## NaCl-type ErAs, (110) surface plane, 4.0-Å-thick slab
DFT (PBEsol) results
remark: not the ground state
specific surface energy: 1.11 J/m²